Calculated properties

Within transition-state theory on optB88-vdW//r2SCAN+rVV10 (no better than guessing on published processes), the initial uptake of bis(ethylbenzene)molybdenum with no inhibitor on bare Mo(110) versus dried amorphous SiO2, with strained, exposed Si and 1.4 free OH per nm² (under 10 Pa of precursor) (remark: r2SCAN+rVV10 missed its lab check on sticking probabilities; first steps on ideal surfaces, not a film's selectivity; one patch of a glass that a learned potential made; the slab has a lower form; this approach missed its lab check on selectivity; uptake on Mo(110) may be too high; uptake on dried SiO2 may be too low) is found to have a log10 of the uptake rate on Mo(110) over that on dried SiO2 (150 °C) of 3.3, a log10 of the uptake rate on Mo(110) over that on dried SiO2 (250 °C) of 3.7 and a log10 of the uptake rate on Mo(110) over that on dried SiO2 (350 °C) of 3.9.